Calculated properties

HSE06 run on Ti2ZrMoS8 [P2/m], -2.25% uniaxial strain along [100], other dimensions held finished: net spin moment = 0.2 μB per atom
PBEsol run on CsRb2CoO4 [I-4m2] finished: net spin moment = 0.5 μB per atom